Calculated properties

Calculations on the point defect Ta_Ir in IrMoO5 [No. 38] (1/4 substitution) with r2SCAN (remark: doubtful: the cell isn't fully relaxed) yield a D(E) averaged from about 0.4 eV below to about 0.4 eV above EF of 0.324 states/eV per atom. Calculations on the neutral point defect C_i in Ir2Sn2Zn [No. 164] (supercell size: 30 atoms) with r2SCAN yield a D(E) averaged from about 0.4 eV below to about 0.4 eV above EF of 0.279 states/eV per atom. Calculations on the Fe6NiPt5(001) surface [No. 71] (5.6 Å thick) with r2SCAN yield a net spin moment of 1.85 Bohr magnetons per atom. With OFR2, we obtain for Zr substituting for Nb (next to 12 Cr, 3 Nb and 1 W) in Nb3WCr8 [P3m1] (1 in 9) (remark: doubtful: it includes the strain energy of another functional's geometry) a ΔE_sub of 0.08 eV.